First-principles data

We ran DFT-r2SCAN on interstitial H near the interface of pseudomorphic Ge on Si(001) (0.0 Å into the Si from interface 1, bonded to 1 Ge + 1 Si at charge +1, bonded to 1 Si at charge -1) (remark: one site in one model; shallow levels aren't counted) and found that its stable defect charge state q from VBM to CBM of Ge is -1 e.